Task: estimate the r2SCAN+rVV10 result for a free-standing (101) film of 8 cation layers cut from polar orthorhombic (Pca21) HfO2 (polar axis c, with 1 × (OH⁻ added on the positive face and H⁺ added on the negative face) per 36 Å² cell) (remark: not checked against measurements; sensitive to the arrangement of H).
Answer: vacuum level at the polarization's positive face minus that at its negative face 0.19 eV and change in ionisation energy from the bare film (from the bulk band edge, mean of both faces) -0.52 eV

Q: What does LAK on r2SCAN geometries give for a Ga atom (bonded to 4 O at 1.82 to 1.96 Å) in a-In–Ga–Zn–O with cation ratio In:Ga:Zn = 2:1:1 (pristine, quenched model 7) (remark: such values missed their lab check; a learned potential made the glass)?
A: The quadrupole coupling C_Q of ⁷¹Ga is 20.5 MHz.

Task: estimate the DFT-r2SCAN result for Li2PdGa [F-43m] (remark: not checked against measurements).
Answer: share of the Fermi surface area (open sheets) 79 % and share of the Fermi surface area (closed hole pockets) 21 %

Task: estimate the DFT-r2SCAN result for an O atom (bonded to 4 Zn; 3.33 Å from the defect) at an O vacancy (charge 0; the missing O was bonded to 1 In and 3 Zn; nearest metals Zn at 1.4 Å, Zn at 1.8 Å, In at 2.0 Å, Zn at 2.5 Å and Zn at 3.1 Å) in amorphous oxide of In and Zn in the atomic ratio 1:3 (remark: such values missed their lab check; a learned potential made the glass; the structure isn't a minimum in HSE06).
Answer: quadrupole coupling C_Q of ¹⁷O -2.29 MHz and field-gradient asymmetry η 0.17

Q: What does rev-vdW-DF2 give for the reaction Rh(cod)(Cp)* + O* → Rh(cyclo[CH2CH2CHCHCH2CHCHCH])(Cp)* + OH* on Rh(111) precovered with 7.6 O per nm² (1.57 nm² cell, cod: 1,5-cyclooctadiene) (remark: this method missed its lab check on clean surfaces' barriers; the layer rearranges into a higher form than its reference, and a lower one may exist; the search may have missed a lower arrangement of the layer)?
A: The activation barrier from the separately adsorbed reactants is 0.79 eV.

Q: What does PBEsol + defect scattering theory give for off-center Cl on the Si site in lanthanum disilicide (LaSi2) [I41/amd] (remark: not checked against measurements)?
A: The residual resistivity in the dilute limit (averaged over directions) is 26.0 μΩ cm per at.%.

Q: What does rev-vdW-DF2 give for the transition state for diffusion of H into the stepped Ru(10-15) surface (1.0 × 10¹⁴ H atoms/cm², between the preferred adsorption site and the preferred site up to 2.15 Å below the surface)?
A: The vibrational frequency of H in the fixed host (lower of two modes across the path) is 1534 cm⁻¹ and the vibrational frequency of H in the fixed host (higher of two modes across the path) is 1689 cm⁻¹.

Task: estimate the scalar-relativistic r2SCAN result for a two-atom system of uncharged C and Ne in free space (lowest electronic state found, unrestricted calculation).
Answer: expectation value of S² (2.2 Å apart) 2.01 and expectation value of S² (2.4 Å apart) 2.01